Sr₂Sc₂CAs₂ (P6̄m2) by GGA-PBEsol (remark: doubtful) => density of states within about 0.2 eV of the Fermi level 0.209 states/eV per atom
TiCoGe (P-62m), +1.5% biaxial strain in the (0001) plane by GGA-PBE (remark: doubtful: the average over energy may be far from the value at the Fermi level itself, and can even change the other way) => density of states within about 0.2 eV of the Fermi level 0.825 states/eV per atom, spin polarisation near the Fermi level 13.08 %
Zn₃Sn₂Se₂Te₃ (I4mm), under 2 GPa pressure by GGA-PBE => density of states within about 0.2 eV of the Fermi level 0.256 states/eV per atom
Zr₂V₃W₄Mo (Cmm2), under uniaxial strain of +3% in the [010] direction by GGA-PBEsol => density of states within about 0.2 eV of the Fermi level 0.920 states/eV per atom, energy relative to the unstrained cell 9.143 meV/atom, uniaxial stress, positive in tension 6.500 GPa
MgIrP2 (R3m), at 1 GPa by GGA-PBE => density of states within about 0.2 eV of the Fermi level 0.489 states/eV per atom, mean Fermi velocity 5.105 10⁵ m/s
CsCl-type LuIr by DFT-LDA (remark: doubtful) => density of states within about 0.2 eV of the Fermi level 0.203 states/eV per atom, mean Fermi velocity 2.423 10⁵ m/s
L12 TiCo₃ (Pm3̄m) by GGA-PBE => density of states within about 0.2 eV of the Fermi level 1.090 states/eV per atom, mean Fermi velocity 2.467 10⁵ m/s, spin polarisation near the Fermi level -73.83 %, largest spin moment on one atom 1.125 μB
ScP (P6₃/mmc) by DFT-LDA (remark: doubtful) => density of states within about 0.2 eV of the Fermi level 0.080 states/eV per atom
Ta₂Nb₂CN₃ (Cm), under uniaxial strain of -1.5% in the [100] direction by GGA-PBE => density of states within about 0.2 eV of the Fermi level 0.336 states/eV per atom, energy relative to the unstrained cell 2.505 meV/atom, uniaxial stress, positive in tension -4.679 GPa
Fe₃Co₂Pd (P4/mmm) by DFT-LDA => density of states within about 0.2 eV of the Fermi level 0.734 states/eV per atom, spin polarisation near the Fermi level -57.86 %, largest spin moment on one atom 2.827 μB
RuCoNi (I4mm), on the lattice of FeCoNi by GGA-PBEsol (remark: doubtful) => density of states within about 0.2 eV of the Fermi level 1.400 states/eV per atom, largest spin moment on one atom 0.229 μB
TiN by GGA-PBEsol => density of states within about 0.2 eV of the Fermi level 0.403 states/eV per atom, mean Fermi velocity 7.316 10⁵ m/s, shear modulus (Hill average) 205.1 GPa, Young's modulus (Hill average) 501.8 GPa, elastic constant C11 651.2 GPa, elastic constant C12 127.5 GPa [experimental value: shear modulus 192 GPa (cubic), Young's modulus 350 GPa, C11 625 GPa (cubic), C12 165 GPa (cubic)]
ordered Si₀.₅Sn₀.₅ (P3̄m1) by r²SCAN => density of states within about 0.2 eV of the Fermi level 0.246 states/eV per atom
fcc Sb by DFT-LDA => density of states within about 0.2 eV of the Fermi level 0.682 states/eV per atom
rock-salt YSb by AM05 => density of states within about 0.2 eV of the Fermi level 0.149 states/eV per atom
NiCuAl₂ (P4mm), fixed PtCuAl₂ cell by r²SCAN => density of states within about 0.2 eV of the Fermi level 0.425 states/eV per atom, mean Fermi velocity 6.738 10⁵ m/s
AlVC2 (P3m1) by GGA-PBE => density of states within about 0.2 eV of the Fermi level 0.212 states/eV per atom
Re3B (Cmcm), at 4 GPa by GGA-PBE => density of states within about 0.2 eV of the Fermi level 0.565 states/eV per atom
Co2N3 (P-3m1) by GGA-PBEsol => density of states within about 0.2 eV of the Fermi level 0.835 states/eV per atom, spin polarisation near the Fermi level 22.42 %, largest spin moment on one atom 0.360 μB
ordered Cu₂Sb₀.₅As₀.₅ (P4mm), +2.25% (001) biaxial strain, out-of-plane dimension fixed by GGA-PBE => density of states within about 0.2 eV of the Fermi level 0.356 states/eV per atom
TaWMoP3 (P-6) by DFT-LDA => density of states within about 0.2 eV of the Fermi level 0.315 states/eV per atom
Pt₂LiIn (P4/mmm) by r²SCAN => density of states within about 0.2 eV of the Fermi level 0.289 states/eV per atom, mean Fermi velocity 8.595 10⁵ m/s
PdPt2NiSi4 (Pm) by optB88-vdW => density of states within about 0.2 eV of the Fermi level 0.282 states/eV per atom
corundum-type Ti₂O₃ (R3̄c), (101̄0)-plane biaxial strain: +1% by GFN1-xTB (tight binding) => density of states within about 0.2 eV of the Fermi level 1.855 states/eV per atom, energy relative to the unstrained cell 1.730 meV/atom, mean in-plane stress, positive in tension 2.106 GPa